Task: estimate the DFT-r2SCAN result for MgCd2Sc6In3 in C2/m, #12 (remark: doubtful: the cell and its end members may not have kept one structure).
Answer: E_mix (ref. MgSc2In and CdSc2In, both P4/mmm) 0.545 meV atom⁻¹